Compound	Case	Theory	Remark	Result
hydrogen interstitial close to the amorphous SiO<sub>2</sub>/amorphous InGaZnO<sub>4</sub> interface	0.9 Å inside a-InGaZnO<sub>4</sub> from interface 1, coordinated by 1 O (q = +1) or 2 Ga (q = -1)	DFT-HSE06	one site in one model; one charge is only metastable; this method missed its lab check	ε(+1/0) − E<sub>VBM</sub>, a-InGaZnO<sub>4</sub> 5.87 eV; E<sub>c</sub> − E(+1/0), amorphous InGaZnO<sub>4</sub> -3.25 eV; ε(+1/0) − E<sub>VBM</sub>, a-SiO<sub>2</sub> 6.25 eV; E<sub>c</sub> − E(+1/0), amorphous SiO<sub>2</sub> 1.22 eV; ε(+1/-1) − E<sub>VBM</sub>, a-InGaZnO<sub>4</sub> 3.77 eV; E<sub>c</sub> − E(+1/-1), amorphous InGaZnO<sub>4</sub> -1.15 eV
interstitial O near the interface of amorphous HfO2 on amorphous InGaZnO4	1.8 Å into the amorphous HfO2 from interface 1, bonded to 3 Hf at charge +2, bonded to 1 Ga + 2 Hf + 1 In at charge -2	HISS	one site in one model; a metastable level in HSE06; the defect moves or rebonds away from this site; its depth differs with its charge; the same calculation in HSE06 missed its lab check	ε(-1/-2) − E<sub>VBM</sub>, a-InGaZnO<sub>4</sub> 1.54 eV
hydrogen interstitial close to the amorphous Al<sub>2</sub>O<sub>3</sub>/amorphous InGaZnO<sub>4</sub> interface	2.1 Å inside a-InGaZnO<sub>4</sub> from interface 1, coordinated by 1 O (q = +1) or 1 Zn (q = -1)	DFT-HSE06	one site in one model; a metastable level; this method missed its lab check	ε(0/-1) − E<sub>VBM</sub>, a-InGaZnO<sub>4</sub> 1.73 eV; E<sub>c</sub> − E(0/-1), amorphous InGaZnO<sub>4</sub> 0.90 eV; ε(0/-1) − E<sub>VBM</sub>, a-Al<sub>2</sub>O<sub>3</sub> 1.32 eV; E<sub>c</sub> − E(0/-1), amorphous Al<sub>2</sub>O<sub>3</sub> 4.12 eV